When AlF2I(ads) → AlF2(ads) + I(ads) on Al-terminated NiAl(100) is calculated with harmonic transition-state theory on RPBE//rev-vdW-DF2, the log10 of the forward rate coefficient in s⁻¹ at 200 °C is 10.9, the log10 of the forward rate coefficient in s⁻¹ at 300 °C is 11.2, the log10 of the forward rate coefficient in s⁻¹ at 400 °C is 11.4, the 300 °C reverse rate constant per site at unit coverages, log10(k/s⁻¹) is 9.4 and the log10 of the reactive uptake coefficient per gas-surface collision at T = 300 °C is 0.0.

When the reaction CH3C(CH)O* → CH3CCH* + O* on Co/Si-terminated CoSi2(110) is calculated with harmonic transition-state theory on r2SCAN+rVV10//rev-vdW-DF2 (remark: the same calculation in rev-vdW-DF2 missed its lab check on barriers), the log10 of the forward rate coefficient in s⁻¹ at 200 °C is 8.0, the log10 of the forward rate coefficient in s⁻¹ at 300 °C is 8.8, the log10 of the forward rate coefficient in s⁻¹ at 400 °C is 9.4 and the 300 °C reverse rate constant per site at unit coverages, log10(k/s⁻¹) is -1.5.

When the reaction Ru(Me-amd)2(CO)2* + O* → Ru(CH3NC(CH3)NCH2)(Me-amd)(CO)2* + OH* on Ru(0001) precovered with 5.0 O per nm² (1.59 nm² cell, Me-amd: N,N'-dimethylacetamidinate) is calculated with harmonic transition-state theory on rev-vdW-DF2 (remark: this method missed its lab check on clean surfaces' barriers; may be too fast, as any rise to the separated fragments isn't counted), the log10 k_fwd (s⁻¹ per site, unit coverages) at 200 °C is -1.3, the log10 k_fwd (s⁻¹ per site, unit coverages) at 300 °C is 1.1 and the log10 k_fwd (s⁻¹ per site, unit coverages) at 400 °C is 2.8.

When the reaction Ru(Me-amd)(CO)2* → Ru(Me-amd)(CO)* + CO* on Al/Ru-terminated RuAl(110) (Me-amd: N,N'-dimethylacetamidinate) is calculated with harmonic transition-state theory on rev-vdW-DF2 (remark: this method missed its lab check on barriers; an earlier saddle may be higher), the log10 of the forward rate coefficient in s⁻¹ at 200 °C is 8.6, the log10 of the forward rate coefficient in s⁻¹ at 300 °C is 9.1, the log10 of the forward rate coefficient in s⁻¹ at 400 °C is 9.5 and the 300 °C reverse rate constant per site at unit coverages, log10(k/s⁻¹) is 7.9.

We ran harmonic transition-state theory on rev-vdW-DF2 on the reaction Ni(CH2CHCH2)(Cp)* + H* → Ni(Cp)* + CH3CHCH2* on Ni/Si-terminated NiSi(010) (axes b < a < c) (remark: this method missed its lab check on barriers; a lower path, on which other bonds change too, may exist; the barrier may be far too high, as the path may not begin at the reactant's lowest pose; only an estimate, as no saddle converged) and found that its log10 k_fwd (s⁻¹ per site, unit coverages) at 200 °C is 1.4, its log10 k_fwd (s⁻¹ per site, unit coverages) at 300 °C is 3.5, its log10 k_fwd (s⁻¹ per site, unit coverages) at 400 °C is 5.0 and its 300 °C reverse rate constant per site at unit coverages, log10(k/s⁻¹) is -10.8.

We ran harmonic transition-state theory on optB88-vdW//rev-vdW-DF2 on CH3OH* → CH3O* + H* on Mo(110) precovered with 3.6 PF3/nm² (supercell area of 1.12 nm²) (remark: the same calculation in rev-vdW-DF2 missed its lab check on clean surfaces' barriers) and found that its log10 of the forward rate coefficient in s⁻¹ at 200 °C is 10.0, its log10 of the forward rate coefficient in s⁻¹ at 300 °C is 10.6, its log10 of the forward rate coefficient in s⁻¹ at 400 °C is 11.0 and its 300 °C reverse rate constant per site at unit coverages, log10(k/s⁻¹) is -1.9.

When Mo(NH2)(PF3)_ads → Mo(PF3)_ads + NH2_ads on Mo2N(001) (β phase, Mo/N surface termination) is calculated with harmonic transition-state theory on r2SCAN+rVV10//rev-vdW-DF2 (remark: the same calculation in rev-vdW-DF2 missed its lab check on barriers; only an estimate, as no saddle converged), the log10 of the forward rate coefficient in s⁻¹ at 200 °C is 6.2, the log10 of the forward rate coefficient in s⁻¹ at 300 °C is 7.4 and the log10 of the forward rate coefficient in s⁻¹ at 400 °C is 8.3.

We ran harmonic transition-state theory on rev-vdW-DF2 on the reaction Hf(CpH)(NH2)Cl2* → Hf(CpH)(NH2)Cl* + Cl* on Hf/N-terminated HfN(100) (remark: this method missed its lab check on barriers) and found that its log10 of the forward rate coefficient in s⁻¹ at 200 °C is 9.9, its log10 of the forward rate coefficient in s⁻¹ at 300 °C is 10.4, its log10 of the forward rate coefficient in s⁻¹ at 400 °C is 10.8 and its 300 °C reverse rate constant per site at unit coverages, log10(k/s⁻¹) is 9.4.

We ran harmonic transition-state theory on optB88-vdW//rev-vdW-DF2 on the reaction Rh(C2H4)2(Cp)* + H* → Rh(C2H4)2* + CpH* on Rh(211) precovered with 11.2 H per nm² (supercell area of 1.78 nm²) (remark: the same calculation in rev-vdW-DF2 missed its lab check on clean surfaces' barriers; an adsorbate's ring lies on the surface, and has nearly left its metal; an adsorbed state may be short-lived; only an estimate, as no saddle converged; may be too fast, as any rise to the separated fragments isn't counted) and found that its log10 k_fwd (s⁻¹ per site, unit coverages) at 200 °C is 7.2, its log10 k_fwd (s⁻¹ per site, unit coverages) at 300 °C is 8.3 and its log10 k_fwd (s⁻¹ per site, unit coverages) at 400 °C is 9.1.

We ran harmonic transition-state theory on RPBE//rev-vdW-DF2 on the reaction N2H4* → NH2NH* + H* on Ir(111) precovered with 1.9 (Cp) per nm² (1.61 nm² cell) (remark: the layer has a lower arrangement that the search missed) and found that its log10 of the forward rate coefficient in s⁻¹ at 200 °C is 2.5, its log10 of the forward rate coefficient in s⁻¹ at 300 °C is 4.1, its log10 of the forward rate coefficient in s⁻¹ at 400 °C is 5.3 and its 300 °C reverse rate constant per site at unit coverages, log10(k/s⁻¹) is 5.4.

When the reaction AlH3(N(CH3)3)* → AlH2(N(CH3)3)* + H* on Al-terminated Al3Ti(110) precovered with 6.4 I per nm² (1.4 nm² cell) is calculated with harmonic transition-state theory on RPBE//rev-vdW-DF2 (remark: an adsorbed state may be short-lived; the layer has a lower arrangement that the search missed; may be too fast, as any rise to the separated fragments isn't counted; the reactant is unbound in this method, so this means little), the log10 of the forward rate coefficient in s⁻¹ at 200 °C is 12.3, the log10 of the forward rate coefficient in s⁻¹ at 300 °C is 12.5 and the log10 of the forward rate coefficient in s⁻¹ at 400 °C is 12.6.

We ran harmonic transition-state theory on rev-vdW-DF2 on the reaction Co(CO)2* → Co(CO)* + CO* on Al/Co-terminated CoAl(110) precovered with 13.2 Al per nm² (0.91 nm² cell) (remark: this method missed its lab check on clean surfaces' barriers) and found that its log10 of the forward rate coefficient in s⁻¹ at 200 °C is 5.9, its log10 of the forward rate coefficient in s⁻¹ at 300 °C is 7.1, its log10 of the forward rate coefficient in s⁻¹ at 400 °C is 8.0 and its 300 °C reverse rate constant per site at unit coverages, log10(k/s⁻¹) is 3.6.